{"compound": "HfTi4N4", "space_group": "I4/m", "system": "(001) surface, 8.4 Å film", "method": "SevenNet-0 (machine-learned potential)", "surface energy [J/m2]": 1.52}
{"compound": "barium diazide (010)", "space_group": "P21/m, No. 11", "system": "10.8 Å film", "method": "MS1", "remark": "doubtful: it includes the strain energy of another functional's geometry", "surface energy [J/m2]": 0.29}
{"compound": "RbMo3Se3", "space_group": "P63/m", "system": "(0001) surface, 11.2 Å film", "method": "r²SCAN", "surface energy [J/m2]": 0.87}
{"compound": "InGa3N2Sb2 (010)", "space_group": "Cm, No. 8", "system": "3.8 Å film", "method": "r²SCAN", "surface energy [J/m2]": 0.20}
{"compound": "Fe2Pt3Al (010)", "space_group": "Cmmm, No. 65", "system": "11.7 Å film", "method": "HISS", "remark": "doubtful: it includes the strain energy of another functional's geometry", "surface energy [J/m2]": 2.03}
{"compound": "TiNb3CN3 (11-20)", "space_group": "R3m, No. 160", "system": "4.6 Å film", "method": "r²SCAN", "surface energy [J/m2]": 2.80}
{"compound": "CrIrGa2 (110)", "space_group": "Fm-3m, No. 225", "system": "4.3 Å film", "method": "PET-OMat-S (machine-learned potential)", "surface energy [J/m2]": 1.20}
{"compound": "Sc4RuPd3 (110)", "space_group": "P4/mmm, No. 123", "system": "11.3 Å film", "method": "HISS", "remark": "doubtful: it includes the strain energy of another functional's geometry", "surface energy [J/m2]": 1.60}
{"compound": "EuHgPb (10-10)", "space_group": "P63mc, No. 186", "system": "4.3 Å film", "method": "GGA-PBEsol", "surface energy [J/m2]": 0.83}
{"compound": "barium magnesium tetrafluoride (010)", "space_group": "Cmcm, No. 63", "system": "7.2 Å film", "method": "PET-OMAD-S (machine-learned potential)", "surface energy [J/m2]": 0.25}
{"compound": "Mg2NiAg", "space_group": "P4/mmm", "system": "(110) surface, 6.5 Å film", "method": "PET-OMat-S (machine-learned potential)", "surface energy [J/m2]": 1.00}
{"compound": "Zr3PtNi2Zn3 (10-10)", "space_group": "P-62m, No. 189", "system": "18.0 Å film", "method": "r2SCAN+rVV10", "surface energy [J/m2]": 2.45}
{"compound": "Hf5Te4 (110)", "space_group": "I4/m, No. 87", "system": "7.5 Å film", "method": "HSE", "remark": "doubtful: it includes the strain energy of another functional's geometry", "surface energy [J/m2]": 0.51}
{"compound": "In5Al", "space_group": "Cmmm", "system": "(010) surface, 13.2 Å film", "method": "r²SCAN", "surface energy [J/m2]": 0.41}
{"compound": "Cs2PbF2Cl2 (100)", "space_group": "I4/mmm, No. 139", "system": "9.7 Å film", "method": "r²SCAN", "surface energy [J/m2]": 0.19}
{"compound": "Ti2MoAl3 (100)", "space_group": "Cmmm, No. 65", "system": "8.1 Å film", "method": "HSE12", "remark": "doubtful: it includes the strain energy of another functional's geometry", "surface energy [J/m2]": 1.81}
{"compound": "KHoS2", "space_group": "R-3m", "system": "(11-20) surface, 6.0 Å film", "method": "GGA-PBEsol", "remark": "not the ground state", "surface energy [J/m2]": 0.76}
{"compound": "RuPt5 (110)", "space_group": "P4/mmm, No. 123", "system": "7.7 Å film", "method": "r2SCAN+D3(BJ)", "surface energy [J/m2]": 2.76}
{"compound": "ordered InP0.2As0.8 (100)", "space_group": "I4/mmm, No. 139", "system": "7.9 Å film", "method": "DFT-LDA", "remark": "doubtful: it includes the strain energy of another functional's geometry", "surface energy [J/m2]": 0.69}
{"compound": "TiRuP (10-10)", "space_group": "P-62m, No. 189", "system": "5.4 Å film", "method": "MACE-MPA-0 (machine-learned potential)", "surface energy [J/m2]": 2.10}
{"compound": "W2MoN3", "space_group": "P-6m2", "system": "(11-20) surface, 4.3 Å film", "method": "GGA-PBEsol", "surface energy [J/m2]": 2.32}
{"compound": "BaPt2As2 (100)", "space_group": "I4/mmm, No. 139", "system": "8.9 Å film", "method": "HSEsol", "remark": "doubtful: it includes the strain energy of another functional's geometry", "surface energy [J/m2]": 0.94}
{"compound": "Cd5S4Se", "space_group": "R-3m", "system": "(11-20) surface, 3.8 Å film", "method": "GGA-PBEsol", "surface energy [J/m2]": 0.49}
{"compound": "Sc3Zn2Ga", "space_group": "P-3m1", "system": "(11-20) surface, 9.3 Å film", "method": "PET-MAD-S 1.6 (machine-learned potential)", "surface energy [J/m2]": 1.41}
{"compound": "Co2Pd2Ni3", "space_group": "Imm2", "system": "(110) surface, 10.4 Å film", "method": "DFT-LDA", "remark": "doubtful: it includes the strain energy of another functional's geometry", "surface energy [J/m2]": 2.45}
{"compound": "Tl5BiTe4 (110)", "space_group": "C2/m, No. 12", "system": "8.8 Å film", "method": "r²SCAN", "surface energy [J/m2]": 0.23}
{"compound": "α-TiAu (100)", "system": "6.6 Å film", "method": "HISS", "remark": "doubtful: it includes the strain energy of another functional's geometry", "surface energy [J/m2]": 2.10}
{"compound": "Hg3ZnSe4", "space_group": "I-42m", "system": "(100) surface, 15.0 Å film", "method": "r2SCAN+SOC", "remark": "doubtful: it includes the strain energy of another functional's geometry", "surface energy [J/m2]": 0.42}
{"compound": "Sr2YSbO6 (010)", "space_group": "P21/c, No. 14", "system": "5.9 Å film", "method": "SG4", "remark": "doubtful: it includes the strain energy of another functional's geometry", "surface energy [J/m2]": 1.19}
{"compound": "alpha-vanadia (100)", "system": "3.5 Å film", "method": "DFT-LDA", "remark": "doubtful: it includes the strain energy of another functional's geometry", "surface energy [J/m2]": 0.58}
{"compound": "WTi3O8", "space_group": "Immm", "system": "(010) surface, 9.8 Å film", "method": "MACE-MPA-0 (machine-learned potential)", "surface energy [J/m2]": 0.60}
{"compound": "SrCaNb2O6 (100)", "space_group": "I-42m, No. 121", "system": "5.6 Å film", "method": "GGA-PBEsol", "surface energy [J/m2]": 1.27}